First-principles data

Formula & Case & Theory & Remark & Molecular adsorption energy (negative if bound) [eV] \\
\hline
α-cristobalite SiO$_{2}$(101) surface with 4.9 Cl atoms per nm² & Mo(CO)6 adsorbed, 1.63 nm² cell & ωB97M-V//r2SCAN+rVV10 & not checked against measurements & -0.52 \\